First-principles data

With a learned potential, harmonic, on a structure that the potential relaxed and DFT didn't, we obtain for cubic IrBe$_{2}$Zn (space group Fm$\bar{3}$m, No. 225) (element: Zn) a lowest Γ-point optical phonon frequency from a machine-learned potential (negative if imaginary) of 160 1/cm, a MLIP highest zone-center phonon frequency without the non-analytical correction of 436 1/cm, a lowest phonon frequency at cell-doubling wavevectors from a machine-learning potential (negative if imaginary) of 59 1/cm, a frequency of the most unstable phonon mode with a machine-learned interatomic potential (negative, or 0 if all modes are stable) of 0 1/cm, a phonon ω$_{max}$ (MLIP) of 474 1/cm and a mean phonon frequency ⟨ω⟩ (MLIP) of 271 1/cm.
Calculations on rhombohedral Ac$_{3}$Cu$_{2}$Se$_{2}$ (space group R$\bar{3}$m, No. 166) with r²SCAN yield an E$_{f}$ of -1.3 eV/atom.